{"formula": "tetragonal PdPtAu", "sg": "P4mm", "xc": "PBE", "magnetic moment [μB per atom]": 0.00}